Simulation summary

DFT-HSE06 gives BiSnSe₃ (010) in P2₁/m, no. 11 (t_film = 6.0 Å) (remark: doubtful: it includes the strain energy of another functional's geometry) a surface energy of 0.3 J/m2.

SG4 gives the (010) surface of WMo2Si6 in Fmmm (7.8 Å film) (remark: doubtful: it includes the strain energy of another functional's geometry) a surface energy of 2.8 J/m2.

DFT-PBEsol gives FeOs3In12 in Amm2 a median energy of the optical transitions of 2.453 eV and an energy of mixing from OsIn3 and FeIn3 in the P42/mnm structure of 3.012 meV/atom.

DFT-r2SCAN gives a neutral titanium-on-tantalum antisite (next to 5 Si, 4 Ta and 6 Ti) in Ta₅Ti₅Si₆ in Amm2, no. 38 (supercell size: 32 atoms) a density of states within about 0.4 eV of the Fermi level of 0.679 states/eV per atom.

MACE-MPA-0 (machine-learned potential) predicts that a phosphorus substitutional on arsenic in AlIn₃AsSb₃ in P3m1, no. 156 (1-in-4 replacement) has a substitution energy of 0.1 eV.

DFT-PBEsol gives a neutral lead-on-sulfur antisite (site 2 of 3) in SnPb₃S₄ in Pmm2, no. 25 (supercell size: 32 atoms) a mean outward shift of the defect site's first shell of neighbours of 0.116 Å and a largest shift of a host atom of 0.195 Å.

DFT (LDA) gives a neutral nickel-on-silicon antisite in nickel disilicide in I4/mmm, no. 139 (-0.75% biaxial (001) strain, 24-atom supercell, Ni-rich conditions) (remark: doubtful: it includes the strain energy of another functional's geometry) a formation energy of -0.8 eV.

DFT-PBEsol gives Mn₂Ti in Fd3̄m, no. 227 a density of states within about 0.4 eV of the Fermi level of 1.282 states/eV per atom, a spin polarisation near the Fermi level of 12.01 % and a largest spin moment on one atom of 0.505 μB.

DFT-PBEsol gives W₂Ta₃C₅ in Immm, no. 71 (remark: without LO-TO splitting) a highest zone-center phonon of 673 cm-1.

DFT (LDA) gives AgCuPt₃W in I4/mmm, no. 139 (remark: doubtful: it includes the strain energy of another functional's geometry) an energy of mixing from WPt3Cu2 and WPt3Ag2 in the P4/mmm structure of 32.20 meV/atom.

DFT-r2SCAN gives RuPt2CuAl8 in P422 a lattice constant a of 5.960 Å and a lattice constant c of 5.294 Å.

DFT-PBEsol gives the (110) surface of NbCoGe in F-43m (14.0 Å film) an ionization potential of 4.3 eV.

DFT-HSE06 gives Rh₃W (101̄1) in P6₃/mmc, no. 194 (t_film = 9.6 Å) (remark: doubtful: it includes the strain energy of another functional's geometry) a surface energy of 3.1 J/m2.

rSCAN gives LiNaTe (010) in Pnma, no. 62 (t_film = 9.1 Å) (remark: doubtful: it includes the strain energy of another functional's geometry) a surface energy of 0.4 J/m2.

HISS predicts that Rb₂N₃I (100) in P4/mbm, no. 127 (t_film = 15.5 Å) has a calculated band gap of 5.3 eV.

DFT-HSE06 gives the (110) surface of V3W2Al in P4/mmm (8.8 Å film) a calculated band gap of 0.0 eV.

DFT-PBEsol predicts that a neutral Cl interstitial in KNiRhCl6 in P312 (27-atom cell, from the pure elements) has a formation energy of 0.8 eV.

PET-OMat-S (machine-learned potential) predicts that a calcium substitutional on gadolinium in InPd₂Gd in Fm3̄m, no. 225 (1-in-8 replacement) has a substitution energy of 0.5 eV.

DFT-HSE06 gives calcium titanate (101̄1) in R3̄, no. 148 (t_film = 4.4 Å) an ionization potential of 5.9 eV.

DFT-PBEsol predicts that Mn3Fe6Co4Ni2 in P-1 (remark: doubtful) has a density of states within about 0.4 eV of the Fermi level of 1.348 states/eV per atom, a spin polarisation near the Fermi level of -18.01 %, a largest spin moment on one atom of 1.519 μB and an energy of mixing from MnFe2Co2 and MnFe2Ni2 in the R-3m structure of -1.141 meV/atom.

PBEsol+DMFT predicts that the (100) surface of SrRuRhSi2 in I-4m2 (4.2 Å film) has a largest lasting moment of a d shell in the paramagnet of 0.123 μB, a largest instantaneous moment of a d shell of 1.425 μB and a mass enhancement of the quasiparticles of 1.115.

DFT-r2SCAN gives Pb substituting for Mg in Mg3N2 in Ia-3 (1 in 24) a calculated widest gap near the Fermi level of 0.942 eV and a calculated gap between filled and empty levels of 0.942 eV. When undoped Mg3N2 (anti-bixbyite, Ia-3) is measured, the band gap is 2.8 eV.

DFT-r2SCAN gives GaIn₂PSb₂ (112̄0) in P3m1, no. 156 (t_film = 4.4 Å) a mean distance to the nearest neighbour of 2.560 Å, a distance between the film's outermost nuclei of 3.178 Å and a shortest distance between two atoms of 2.493 Å.

optB86b-vdW predicts that a sheet of BaSeS in Cmcm (1 layer) has an electron affinity of 3.4 eV.

optB88-vdW gives Mo₃TaC₂N₂ (112̄0) in P6̄m2, no. 187 (t_film = 5.8 Å) (remark: doubtful: it includes the strain energy of another functional's geometry) a surface energy of 3.1 J/m2.

SevenNet-l3i5 (machine-learned potential) predicts that AlPt₅ in C2/m, no. 12 has a formation energy of -0.4 eV/atom.

DFT-HSE06 predicts that Al₂Ca₃Si₂ in Immm, no. 71 has a calculated band gap of 0.0 eV.

DFT-HSE06 predicts that Ir substituting for Co in Ti4Co in I4/m (1 in 5) has a density of states within about 0.4 eV of the Fermi level of 0.824 states/eV per atom.

MACE-MPA-0 (machine-learned potential) predicts that PtNiCo₃Fe₃ in C2/m, no. 12 has a shear modulus (Hill average) of 77.17 GPa, a Young's modulus (Hill average) of 203.8 GPa, a highest zone-centre vibration of the computed cell of 256.6 cm⁻¹, an energy of mixing from Fe3Co3Ni2 and Fe3Co3Pt2 in the Fmmm structure of 11.18 meV/atom, a Poisson's ratio (Hill average) of 0.320 and a longitudinal speed of sound in a polycrystal of 5.340 km/s.

DFT (LDA) gives the neutral bromine vacancy in GaCuBr₄ in I4̄, no. 82 (supercell size: 30 atoms) (remark: doubtful) a calculated widest gap near the Fermi level of 0.744 eV.

DFT-HSE06 gives the neutral molybdenum vacancy in MoNbN₂ in Pmma, no. 51 (supercell size: 32 atoms) a density of states within about 0.4 eV of the Fermi level of 0.302 states/eV per atom.

DFT-HSE06 gives Al₆NiCuNb₄ in P2/m, no. 10 a calculated band gap of 0.0 eV.